Calculated properties

Task: estimate the PET-MAD-S 1.6 (machine-learned potential) result for the (11-20) surface of PtSeTe (P3m1) (5.9 Å film).
Answer: surface energy 0.83 J/m^2

Q: What does PBE give for the (100) CsO3Cl surface (#31) (t_film = 9.8 Å)?
A: The ionization energy is 6.25 eV.

Task: estimate the PBEsol result for Nb replacing W (next to 4 Mo and 4 W) in Mo2W3Ta2 (#42) (dopant: Nb, 8.33%).
Answer: electronic DOS in a window of about ±0.4 eV centered on the Fermi energy 0.536 states/eV per atom

Q: What does PBE+D3(BJ) give for N replacing S (site 2 of 3) in ordered PtS1.5Te0.5 (#156) (1-in-12 replacement)?
A: The lattice parameter along the a axis is 3.668 Å, the unit-cell edge length c is 9.457 Å, the mean distance between the dopant and its 3 nearest neighbours is 2.205 Å and the volumetric strain based on volume per atom is -1.345 %.

Q: What does MACE-MPA-0 (machine-learned potential) give for an atomically thin sheet of SnZrS2TeSe?
A: The mixing energy relative to isostructural ZrSnS2Se2 and ZrSnS2Te2 sheets is 12.01 meV/atom.

Task: estimate the PBE result for a neutral Sb-on-As antisite in Ga3PAsSb (P3m1) (24-atom cell).
Answer: electronic DOS in a window of about ±0.4 eV centered on the Fermi energy 0.037 states/eV per atom

Q: What does PBE give for a (001)-cut slab of MoTi (approximately 10 Å thick, {211} in cubic notation, with hafnium replacing the outermost titanium)?
A: The electronic DOS in a window of about ±0.2 eV centered on the Fermi energy is 1.180 states/eV per atom.

Q: What does r2SCAN give for the (010) surface of MgAl5 (C2/m) (7.3 Å film)?
A: The electron work function is 3.94 eV.